We ran PBE+U on Eu2NdPd2 [R-3] and found that its E$_{form}$ is -0.6 eV atom⁻¹.
We ran DFT-r2SCAN on ZrSi$_{4}$GeN$_{8}$ [#82] (-0.8% biaxial strain in the (001) plane) and found that its calculated electronic band gap is 3.0 eV.
We ran DFT-PBE on ordered Ga$_{0.5}$Al$_{0.5}$Sb [#115] (-3% biaxial strain in the (001) plane) (remark: without LO-TO splitting) and found that its maximum zone-center phonon frequency (no LO-TO splitting) is 331 cm⁻¹.
We ran MACE-MPA-0 (machine-learned potential) on Cd$_{6}$S$_{5}$Se [#156] and found that its elastic constant C$_{44}$ is 12.02 GPa.
We ran rVV10 on Sn$_{5}$Cd$_{3}$O$_{8}$ [#8] (+2.4% biaxial strain in the (001) plane) (remark: doubtful: the gap is so narrow that the bands may be crossed or inverted) and found that its calculated E$_{g}$^dir is 0.467 eV.
We ran DFT-PBEsol on Si2N2O [Cmc21] (+2.4% biaxial strain in the (010) plane, other dimensions held) and found that its electron effective mass is 0.45 m_e.
We ran DFT-PBEsol on NaInB$_{2}$C$_{2}$ [#164] (at 3 GPa) and found that its average volume per atom is 11 Å3/atom.
We ran CHGNet 0.3.0 (machine-learned potential) on CsCl-type cobalt aluminide (+1% biaxial strain in the (001) plane) and found that its average volume per atom is 12 Å3/atom.